DFT results

r²SCAN+rVV10 predicts that Ho2OCl3 in C2/m has a shear modulus of 26 GPa and a Young's modulus of 66 GPa. r²SCAN+rVV10 predicts that BaHgSe in P63/mmc has a shear modulus of 19 GPa and a Young's modulus of 50 GPa. DFT (r2SCAN) gives SrPbYTaO6 in R3 a shear modulus of 58 GPa and a Young's modulus of 150 GPa. r²SCAN+rVV10 predicts that half-Heusler TiCoSb has a shear modulus of 87 GPa and a Young's modulus of 220 GPa. In the lab, it shows a Young's modulus of 196 GPa (half-Heusler, polycrystal, PEM). DFT (r2SCAN) gives cubic Zn2Ti3O8 a shear modulus of 55 GPa and a Young's modulus of 147 GPa. DFT (r2SCAN) predicts that Sc4Hf2N5 in C2/m has a shear modulus of 144 GPa and a Young's modulus of 346 GPa. DFT (r2SCAN) predicts that VFe6Si6 in Immm has a shear modulus of 113 GPa and a Young's modulus of 276 GPa. r²SCAN+rVV10 predicts that RaPb2TeSe2 in P-3m1 has a shear modulus of 24 GPa and a Young's modulus of 62 GPa. DFT (r2SCAN) predicts that Sc2NbSi2 in P4/mbm has a shear modulus of 87 GPa and a Young's modulus of 209 GPa. r²SCAN+rVV10 gives In2Se3 in Cm a shear modulus of 14 GPa and a Young's modulus of 38 GPa. DFT (r2SCAN) gives CeCmO4 in P4/mmm a shear modulus of 68 GPa and a Young's modulus of 181 GPa. DFT (r2SCAN) gives Th2MoO5 in I4/m a shear modulus of 67 GPa and a Young's modulus of 179 GPa. DFT (r2SCAN) predicts that HfZr2CTe in Pnma has a shear modulus of 62 GPa and a Young's modulus of 158 GPa. r²SCAN+rVV10 predicts that GaSe in C2/m has a shear modulus of 17 GPa and a Young's modulus of 43 GPa. r²SCAN+rVV10 gives Ta4CoSe2 in I4/mmm a shear modulus of 49.4 GPa and a Young's modulus of 125 GPa. DFT (r2SCAN) gives CuSc3O6 in R-3 a shear modulus of 80 GPa and a Young's modulus of 208 GPa. r²SCAN+rVV10 gives InSbO2F4 in P2/c a shear modulus of 46 GPa and a Young's modulus of 111 GPa. DFT (r2SCAN) predicts that ZnSiAs2 in P-4m2 has a shear modulus of 48 GPa and a Young's modulus of 119 GPa. DFT-PBEsol gives HfTi36Si17N18 in P-6m2 a shear modulus of 119 GPa and a Young's modulus of 296 GPa. DFT (r2SCAN) gives MgAs2O5 in P-1 a shear modulus of 24 GPa and a Young's modulus of 60 GPa. DFT (r2SCAN) predicts that MoBe2 in Fd-3m has a shear modulus of 171 GPa and a Young's modulus of 403 GPa. DFT (r2SCAN) gives Cs13NaMgGe16 in P21/c a shear modulus of 6 GPa and a Young's modulus of 15 GPa. DFT (r2SCAN) predicts that K2Ra2BaO4 in C2/m has a shear modulus of 18 GPa and a Young's modulus of 47 GPa. DFT (r2SCAN) predicts that Hf4Nb6InSn4C8 in P2/m has a shear modulus of 63 GPa and a Young's modulus of 158 GPa.